First-principles data

A (10-11)-oriented surface of YMn6Ge6 in P6/mmm (7.7 Å thick film) was studied in SevenNet-l3i5 (machine-learned potential), where its surface energy equals 1.29 J/m². Within r2SCAN+SOC, the (100) surface of Pd5Au4Ag2 in P-1 (14.3 Å film) (remark: doubtful: it includes the strain energy of another functional's geometry) is found to have a surface energy of 1.60 J/m². Within PBEsol, a (100)-oriented surface of Sr2Ag2In in C2/c (5.1 Å thick film) is found to have a surface energy of 0.63 J/m². Within GAM, the (11-20) surface of InAl3As3Sb in P3m1 (8.3 Å film) (remark: doubtful: it includes the strain energy of another functional's geometry) is found to have a surface energy of 0.39 J/m². The (10-10) surface of BeZn2STe2 in P63mc (10.4 Å film) was studied in PBEsol, where its surface energy equals 0.26 J/m². Within r2SCAN+rVV10+SOC, a (010)-oriented surface of ordered In0.6Ga0.4As0.2Sb0.8 in Cm (8.9 Å thick film) (remark: doubtful: it includes the strain energy of another functional's geometry) is found to have a surface energy of 0.60 J/m². The (100) surface of YTi2Co2 in I4/mmm (12.3 Å film) was studied in PBEsol, where its surface energy equals 2.01 J/m². Within LDA, a (0001)-oriented surface of CrRh2 in P63/mmc (19.1 Å thick film) (remark: doubtful: it includes the strain energy of another functional's geometry) is found to have a surface energy of 1.80 J/m². Within r2SCAN, a (110)-oriented surface of LuAg4 in I4/m (9.4 Å thick film) is found to have a surface energy of 1.24 J/m². Within SevenNet-l3i5 (machine-learned potential), a (100)-oriented surface of K2MnI5 in I4mm (8.3 Å thick film) is found to have a surface energy of 0.02 J/m². Within HSE06, a (11-20)-oriented surface of AlSiCN in P3m1 (6.2 Å thick film) is found to have a surface energy of 2.61 J/m². Within vdW-DF3-opt2, a (001)-oriented surface of Al2GeO5 in Cmcm (4.7 Å thick film) (remark: doubtful: it includes the strain energy of another functional's geometry) is found to have a surface energy of 1.90 J/m².